{"formula": "AcPd₂Bi₂", "sg": "P2₁/m", "xc": "Ziman's formula (on r2SCAN's electron-phonon coupling, with PBEsol's spin-orbit correction)", "(1/ρ)(dρ/dT) of the phonon-limited resistivity at 300 K in r2SCAN with any SOC correction [% per K]": 0.339}
{"formula": "C15 TaV₂", "xc": "Ziman's formula (on r2SCAN's electron-phonon coupling, with PBEsol's spin-orbit correction)", "(1/ρ)(dρ/dT) of the phonon-limited resistivity at 300 K in r2SCAN with any SOC correction [% per K]": 0.379}